crystal, case, functional, remark, result
MeNH2 adsorbed on α-cristobalite SiO2(101) with 4.9 single silanols per nm², "molecular adsorption, coverage 0.61 nm⁻²", r2SCAN+rVV10, -, "shortest O-H···N hydrogen bond length, from surface H to acceptor N 1.52 Å; largest change in C-N bond length on adsorption 0.012 Å; largest change in C-H bond length on adsorption -0.009 Å; largest change in N-H bond length on adsorption 0.006 Å"
SnCl4 on TiN(111) with surface NH groups at full coverage in the next nitrogen lattice positions, "molecular adsorption, coverage 1.08 nm⁻²", r2SCAN+rVV10, "an idealized termination; at best metastable, as a reacted form is lower in r2SCAN+rVV10", "shortest N-H···Cl hydrogen bond length, from surface H to acceptor Cl 2.09 Å; largest change in Sn-Cl bond length on adsorption 0.386 Å"
"Hf(NEtMe)4 adsorbed on hydroxylated α-Al2O3(0001), with 15.3 bridging OH per nm²", "molecular adsorption, coverage 0.73 nm⁻²", r2SCAN+rVV10, -, "shortest O-H···N hydrogen bond length, from surface H to acceptor N 2.23 Å; largest change in Hf-N bond length on adsorption 0.056 Å; largest change in C-N bond length on adsorption 0.013 Å"
SiH3(NMe2) adsorbed on amorphous Si3N4 with 4.3 NH2 and 4.3 NH per nm², "molecular adsorption, coverage 0.86 nm⁻²", r2SCAN+rVV10, "one small patch, and a learned potential made the glass; the surface is metastable, as it has a lower form", "shortest N-H···N hydrogen bond length, from surface H to acceptor N 2.11 Å; largest change in Si-N bond length on adsorption 0.038 Å; largest change in Si-H bond length on adsorption -0.019 Å"